DFT results

AbBcBbA BcCaCcB → AbBcBbA CaAbAaC interlayer slide in parallel bilayer MoSi₂N₄, under -4% biaxial strain, stacking listed bottom to top, anions in uppercase / rev-vdW-DF2 (remark: not checked against measurements) / lattice parameter fixed to that of the isolated monolayer at the same strain: 2.787 Å / change in the electrostatic potential step (top vacuum minus bottom vacuum): -170.5 mV / magnitude of ΔP_2D/2 on switching (out-of-plane dipole per unit area): 0.755 pC/m / interlayer shear strength: 382 MPa / single-layer 2D elastic constant C11: 674.5 N/m / single-layer 2D elastic constant C12: 230.2 N/m
bilayer of GaSe-type Ga2SSe (S-Ga-Ga-Se from the bottom) on ZrS2 sliding from AbC AccA to AbC BaaB stacking, site order bottom to top, uppercase = anion, coherently strained layers / optB86b-vdW (remark: not checked against measurements) / a: 3.669 Å / change in the electrostatic potential step (top vacuum minus bottom vacuum): -56.6 mV / magnitude of ΔP_2D/2 on switching (out-of-plane dipole per unit area): 0.251 pC/m
parallel bilayer of GaSe-type AlSe on HfSe2 sliding from AbC AbbA to AbC BccB stacking, site order bottom to top, uppercase = anion, coherently strained layers / rev-vdW-DF2 (remark: not checked against measurements) / a: 3.745 Å / change in the electrostatic potential step (top vacuum minus bottom vacuum): -70.2 mV / magnitude of ΔP_2D/2 on switching (out-of-plane dipole per unit area): 0.311 pC/m
a parallel bilayer of GaSe-type AlS on PtS2 sliding from AbC AbbA to AbC BccB stacking, sites lettered from the bottom, anions in capitals, strained to a common lattice / r2SCAN+rVV10 (remark: not checked against measurements) / a: 3.542 Å / PtS₂ layer biaxial strain: 0.41 % / biaxial strain of the GaSe-type AlS layer: -0.42 % / change in the electrostatic potential step (top vacuum minus bottom vacuum): -107.8 mV / magnitude of ΔP_2D/2 on switching (out-of-plane dipole per unit area): 0.477 pC/m / interlayer binding energy (in AbC BccB stacking): 16.28 meV/Å²
a 6-layer stack of WS2 in AbA BcB AbA BcB CaC BcB stacking, sites lettered from the bottom, anions in capitals / rev-vdW-DF2 (remark: not checked against measurements) / fixed lattice constant (a = a_monolayer): 3.170 Å / Δφ (electrostatic potential in vacuum, above minus below): -61.1 mV / out-of-plane polarization P_2D (positive upward): -0.541 pC/m
antiparallel-stacked MgCl₂ bilayer (interlayer sliding, AbC AcB → AbC BaC), stacking listed bottom to top, anions in uppercase / LDA (remark: not checked against measurements) / fixed lattice constant (a = a_monolayer): 3.560 Å / change in the electrostatic potential step (top vacuum minus bottom vacuum): 20.9 mV / magnitude of ΔP_2D/2 on switching (out-of-plane dipole per unit area): 0.093 pC/m / barrier to relative in-plane translation of the layers: 8.83 meV per unit cell / sliding barrier per area ΔE/A: 0.804 meV/Å² / interlayer shear strength: 202 MPa
α-In₂Se₃-type In₂S₃ bilayer with the fourfold sides facing outward, sliding AbBcA BaCcB → AbBcA CbAaC, under -4% biaxial strain, stacking listed bottom to top, anions in uppercase / LDA (remark: not checked against measurements; a layer's own planes slip at some shifts, so it may keep its form only by symmetry) / lattice parameter fixed to that of the isolated monolayer at the same strain: 3.672 Å / change in the electrostatic potential step (top vacuum minus bottom vacuum): -34.3 mV / magnitude of ΔP_2D/2 on switching (out-of-plane dipole per unit area): 0.152 pC/m / interlayer shear strength: 320 MPa
a 5-layer stack of H-MoTe2 in AbA BcB AbA CaC AbA stacking, sites lettered from the bottom, anions in capitals / r2SCAN+rVV10 / fixed lattice constant (a = a_monolayer): 3.536 Å
bilayer of GaSe-type Ga2SSe (S-Ga-Ga-Se from the bottom) on PtSe2 sliding from AbC AbbA to AbC BccB stacking, site order bottom to top, uppercase = anion, coherently strained layers / r2SCAN+rVV10 (remark: not checked against measurements) / a: 3.675 Å / PtSe₂ layer biaxial strain: -0.32 % / biaxial strain of the GaSe-type Ga2SSe (S-Ga-Ga-Se from the bottom) layer: 0.31 % / magnitude of the electrostatic potential step across a lone GaSe-type Ga2SSe layer on this lattice: 0.214 V / change in the electrostatic potential step (top vacuum minus bottom vacuum): -74.7 mV / magnitude of ΔP_2D/2 on switching (out-of-plane dipole per unit area): 0.331 pC/m